DFT results

Q: What does HSE06-D3(BJ)//r2SCAN+rVV10 give for MoCl5 adsorbed on a full inhibitor layer of acetylacetone (enol) (bound by Hacac + NH2* → C5H7O2* + NH3; 3.4 per nm²) on amorphous Si3N4 with surface densities of 4.3 NH2 and 4.3 NH per nm² (1.16 nm² of surface per supercell) (remark: not checked against measurements; one patch of a glass that a learned potential made; the slab has a lower form)?
A: The molecular adsorption energy (negative if bound) is -1.46 eV.

Q: What does optB88-vdW//r2SCAN+rVV10 give for tetrakis(tert-butoxo)hafnium adsorbed on a full inhibitor layer of acetylacetone (enol) (bound by Hacac + OH* → C5H7O2* + H2O; 3.3 per nm²) on OH-terminated amorphous HfO2 (6.7 OH nm⁻²) (1.19 nm² of surface per supercell) (remark: not checked against measurements; crowded by its periodic images; one patch of a glass that a learned potential made)?
A: The molecular adsorption energy (negative if bound) is -1.46 eV.

Task: estimate the optB88-vdW//r2SCAN+rVV10 result for MoCl5 adsorbed on a full inhibitor layer of butyl(dimethylamino)dimethylsilane (bound by SiMe2(nBu)(NMe2) + H* → SiC6H15* + C2H7N; 2.1 per nm²) on amorphous SiO2 with 4.1 OH per nm² (1.45 nm² cell) (remark: not checked against measurements; one patch of a glass that a learned potential made; the slab has a lower form).
Answer: molecular adsorption energy (negative if bound) -0.88 eV

Q: What does ωB97M-V//r2SCAN+rVV10 give for (tert-butyl)phosphine adsorbed on 2×1-reconstructed Si(100) with both atoms of each dimer terminated by one H apiece (1.18 nm² of surface per supercell) (remark: not checked against measurements)?
A: The molecular adsorption energy (negative if bound) is -0.44 eV.

Q: What does optB88-vdW//r2SCAN+rVV10 give for bis(ethylcyclopentadienyl)ruthenium adsorbed on a full inhibitor layer of 3-hexyne (bound by hexyne → C6H9* + ½ H2; 3.4 per nm²), less one molecule per cell, on clean W(110) (1.48 nm² of surface per supercell) (remark: not checked against measurements)?
A: The molecular adsorption energy (negative if bound) is -1.07 eV.

Q: What does r2SCAN+rVV10 give for 1,3-diisopropylimidazol-2-ylidene adsorbed on pristine TiN(100) (1.16 nm² of surface per supercell) (remark: not checked against measurements; crowded by its periodic images)?
A: The molecular adsorption energy (negative if bound) is -1.78 eV.

Task: estimate the r2SCAN+rVV10 result for H2 adsorbed on a full inhibitor layer of chlorotrimethylsilane (bound by SiMe3Cl → SiC3H9* + Cl*; 2.0 per nm²) on bare Mo(110) (1.54 nm² cell) (remark: this method missed its lab check on layers' densities and losses).
Answer: molecular adsorption energy (negative if bound) -0.09 eV

Task: estimate the r2SCAN+rVV10 result for Hf(NO3)4 adsorbed on a full inhibitor layer of bis(dimethylamino)dimethylsilane (bound by SiMe2(NMe2)2 → SiC6H17N2* + ½ H2; 1.9 per nm²) on bare Ru(0001) (1.57 nm² cell) (remark: not checked against measurements; the inhibitors move aside, over an unknown barrier).
Answer: molecular adsorption energy (negative if bound) -2.82 eV

Task: estimate the ωB97M-V//r2SCAN+rVV10 result for bis(tert-butylimido)bis(dimethylamido)molybdenum adsorbed on OH-terminated amorphous Al2O3 (7.2 OH nm⁻²) (2.22 nm² of surface per supercell) (remark: not checked against measurements; includes a surface proton's move; one patch of a glass that a learned potential made; the slab has a lower form).
Answer: molecular adsorption energy (negative if bound) -1.79 eV

Q: What does r2SCAN+rVV10 give for tetrakis(dimethylamido)molybdenum adsorbed on amorphous Ta2O5 with 4.7 OH per nm² (1.27 nm² cell) (remark: not checked against measurements; one patch of a glass that a learned potential made; the slab has a lower form)?
A: The molecular adsorption energy (negative if bound) is -1.83 eV.

Task: estimate the rev-vdW-DF2//r2SCAN+rVV10 result for H2 adsorbed on a full inhibitor layer of acetylacetone (enol) (bound by Hacac + OH* → C5H7O2* + H2O; 3.0 per nm²) on hydroxylated monoclinic ZrO2(-111), with 4.5 bridging OH per nm² (1.33 nm² cell) (remark: r2SCAN+rVV10 missed its lab check on layers' densities and losses).
Answer: molecular adsorption energy (negative if bound) -0.06 eV

Task: estimate the optB88-vdW//r2SCAN+rVV10 result for benzotriazole adsorbed on clean Cu(111) (0.88 nm² of surface per supercell) (remark: not checked against measurements).
Answer: molecular adsorption energy (negative if bound) -0.88 eV

Task: estimate the rev-vdW-DF2//r2SCAN+rVV10 result for methylsilane adsorbed on Si0.5Ge0.5(100)-(2×1), with one Cl on each dimer atom (1.22 nm² cell) (remark: not checked against measurements; one random arrangement of the alloy).
Answer: molecular adsorption energy (negative if bound) -0.18 eV

Q: What does rev-vdW-DF2//r2SCAN+rVV10 give for tricarbonyl(trimethylenemethane)ruthenium adsorbed on a full inhibitor layer of (dimethylamino)trimethylsilane (bound by SiMe3(NMe2) + H* → SiC3H9* + C2H7N; 2.7 per nm²), less one molecule per cell, on native oxide of molybdenum, modeled as amorphous MoO3 with 4.1 OH per nm² (1.46 nm² of surface per supercell) (remark: not checked against measurements; a structure isn't fully relaxed; one patch of a glass that a learned potential made)?
A: The molecular adsorption energy (negative if bound) is -0.75 eV.

Q: What does r2SCAN+rVV10 give for tricarbonyl(trimethylenemethane)ruthenium adsorbed on a full inhibitor layer of ethanol (bound by EtOH + OH* → C2H5O* + H2O; 4.1 per nm²), less one molecule per cell, on OH-terminated amorphous TiO2 (4.1 OH nm⁻²) (1.46 nm² of surface per supercell) (remark: not checked against measurements; one patch of a glass that a learned potential made)?
A: The molecular adsorption energy (negative if bound) is -0.63 eV.

Q: What does optB88-vdW//r2SCAN+rVV10 give for tris(acetylacetonato)ruthenium adsorbed on amorphous WO3 with 4.1 OH per nm² (a model of tungsten's native oxide) (1.46 nm² cell) (remark: not checked against measurements; one patch of a glass that a learned potential made)?
A: The molecular adsorption energy (negative if bound) is -1.76 eV.